Task: estimate the HISS + one-dimensional multiphonon theory with HSE06 coupling result for interstitial C in monoclinic ZrO2 in P21/c (net spin 0 μB at charge 0 and 1 μB at charge -1, in a metastable form at charge 0) (remark: one charge is never the lowest (negative U); a lower electronic state was found; the host also self-traps holes; from an extrapolated curve; other routes probably dominate; depends on where the coupling is taken; such values missed their lab check badly, and real capture can be far faster).
Answer: hole-capture cross section of the -1 charge state at 300 K, direct multiphonon process 2.1e-24 cm²